Calculated properties

1. InAlPSb (P3m1): PET-MAD-S 1.6 (machine-learned potential) VRH shear modulus G 28.01 GPa, Hill-averaged Young's modulus 72.14 GPa, C11 96.44 GPa, C12 41.58 GPa, C13 28.61 GPa, C33 119.8 GPa
2. Mg2HfTiP3N (C2/m, No. 12): MACE-MPA-0 (machine-learned potential) VRH shear modulus G 57.95 GPa, Hill-averaged Young's modulus 144.5 GPa, Γ-point frequency of the computational cell's topmost phonon branch 398.0 cm⁻¹, Poisson's ratio (Voigt–Reuss–Hill average) 0.247, longitudinal sound velocity vl (polycrystalline) 6.017 km/s, polycrystalline transverse sound velocity 3.488 km/s
3. SrPtAl3 (Fmm2, No. 42): PET-OMAD-S (machine-learned potential) VRH shear modulus G 32.50 GPa, Hill-averaged Young's modulus 84.97 GPa, Poisson's ratio (Voigt–Reuss–Hill average) 0.307, longitudinal sound velocity vl (polycrystalline) 4.446 km/s, polycrystalline transverse sound velocity 2.345 km/s, Debye temperature from elastic constants 285.5 K
4. Ti3Ni3Ge2Si (P-62m, No. 189): PET-OMat-S (machine-learned potential) VRH shear modulus G 77.16 GPa, Hill-averaged Young's modulus 199.1 GPa, C11 246.6 GPa, C12 102.2 GPa, C13 127.0 GPa, C33 216.5 GPa